Simulation summary

- Sc8As2Se5S (Immm): r2SCAN meta-GGA volume per atom 20 Å3/atom
- NZr4 (Cmce): r2SCAN+rVV10 volume per atom 19 Å3/atom
- YIr2O6 (P-31m): MACE-MPA-0 (machine-learned potential) (remark: not the ground state) volume per atom 13 Å3/atom
- RbLiH2Br2Cl2 (C2): PBEsol+D3 volume per atom 24 Å3/atom
- Co2CrS4 (P-42m): optPBE-vdW volume per atom 20 Å3/atom
- BaGa4Mg (P6/mmm): r2SCAN meta-GGA volume per atom 23 Å3/atom
- Cr4Ga (I4/m): r2SCAN meta-GGA volume per atom 12 Å3/atom
- CoGe4Ir2 (C2/m): r2SCAN meta-GGA volume per atom 16 Å3/atom
- Bi2S2Se (Immm): r2SCAN meta-GGA volume per atom 30 Å3/atom
- Au4GeSb3 (Pm-3m): r2SCAN meta-GGA volume per atom 22 Å3/atom
- As3Ga2In3Sb2 (Imm2): DFT (PBEsol) volume per atom 28 Å3/atom
- RaTe (Fm-3m): r2SCAN meta-GGA volume per atom 48 Å3/atom
- Cl2HgI2In2Pb (Cm): DFT (PBEsol) volume per atom 32 Å3/atom
- PdSi3P2 (P1): PET-MAD-S 1.6 (machine-learned potential) volume per atom 17 Å3/atom
- Ta2Ir2AlSb (I-42d): DFT (PBEsol) volume per atom 19 Å3/atom
- MgO3Se (Pnma): MACE-MPA-0 (machine-learned potential) volume per atom 12 Å3/atom
- NbO4Sr2 (I4/mmm): MACE-MPA-0 (machine-learned potential) volume per atom 15 Å3/atom
- AsTiZr (I4/mmm): r2SCAN+SOC volume per atom 18 Å3/atom
- AsSbSiZn (I2_12_12_1): HSE06 hybrid DFT volume per atom 25 Å3/atom
- Fe3GeTe2 (P6_3/mmc): r2SCAN+D3(BJ) volume per atom 19 Å3/atom
- La2SiGe (P21/m): r2SCAN meta-GGA volume per atom 26 Å3/atom
- Ga4LaPd (Cmcm): DFT (PBEsol) volume per atom 19 Å3/atom
- BeAg2SnTeS3 (P1): BEEF-vdW volume per atom 24 Å3/atom
- SnGe3Se8 (C2): r2SCAN meta-GGA volume per atom 29 Å3/atom